DFT results

## 4H-SiC (P63mc), Si on C's site next to interstitial C, 4H polytype, charge 0, C1 symmetry
r²SCAN results
bond length C-C (at the defect): 1.476 Å
net spin moment: 0 μB